Task: estimate the r²SCAN result for orthorhombic Ag14AlSn intermetallic (Amm2, orthorhombic).
Answer: Sn 5p PDOS per atom integrated over occupied states 3.1 and occupied Sn 5p band center relative to the Fermi level -3.81 eV

Q: What does r²SCAN give for tetragonal ScTiZn2 intermetallic (P4/mmm, tetragonal)?
A: The Sc 3d PDOS per atom integrated over occupied states is 2.2, the occupied Sc 3d band center relative to the Fermi level is -1.63 eV, the Ti 3d PDOS per atom integrated over occupied states is 3.1, the occupied Ti 3d band center relative to the Fermi level is -1.27 eV, the Zn 3d PDOS per atom integrated over occupied states is 9.9 and the occupied Zn 3d band center relative to the Fermi level is -7.23 eV.

Task: estimate the r²SCAN result for monoclinic nickel palladium antimonide NiPd2Sb4 (C2/m, monoclinic).
Answer: Ni 3d PDOS per atom integrated over occupied states 8.9, occupied Ni 3d band center relative to the Fermi level -2.33 eV, Pd 4d PDOS per atom integrated over occupied states 9.3, occupied Pd 4d band center relative to the Fermi level -3.70 eV, Sb 5s PDOS per atom integrated over occupied states 1.7 and occupied Sb 5s band center relative to the Fermi level -9.50 eV

Task: estimate the r²SCAN result for MgHfRh2Ga2 (P-3m1).
Answer: Ga 4p PDOS per atom integrated over occupied states 2.5 and occupied Ga 4p band center relative to the Fermi level -3.25 eV

Q: What does r²SCAN give for monoclinic La3Co2Zn4 intermetallic (C2/m, monoclinic)?
A: The Zn 3d PDOS per atom integrated over occupied states is 9.9 and the occupied Zn 3d band center relative to the Fermi level is -7.34 eV.

Q: What does r²SCAN give for rhombohedral Cs3In(SO4)3 (R3c, rhombohedral)?
A: The Cs 5p PDOS per atom integrated over occupied states is 6.0, the occupied Cs 5p band centre relative to the VBM is -5.77 eV, the In 5s PDOS per atom integrated over occupied states is 0.5, the occupied In 5s band centre relative to the VBM is -7.19 eV, the In 5p PDOS per atom integrated over occupied states is 0.8 and the occupied In 5p band centre relative to the VBM is -5.91 eV.

Q: What does r²SCAN give for tetragonal lanthanum scandium manganese germanide LaScMnGe2 (I-4m2, tetragonal)?
A: The Mn 3d PDOS per atom integrated over occupied states is 5.5, the occupied Mn 3d band center relative to the Fermi level is -3.28 eV, the Ge 4s PDOS per atom integrated over occupied states is 1.4, the occupied Ge 4s band center relative to the Fermi level is -8.66 eV, the Ge 4p PDOS per atom integrated over occupied states is 3.2 and the occupied Ge 4p band center relative to the Fermi level is -2.45 eV.

Task: estimate the r²SCAN result for tetragonal La12ZrIn3 intermetallic (P4/mmm, tetragonal).
Answer: In 5s PDOS per atom integrated over occupied states 1.2, occupied In 5s band center relative to the Fermi level -5.16 eV, In 5p PDOS per atom integrated over occupied states 2.1 and occupied In 5p band center relative to the Fermi level -1.20 eV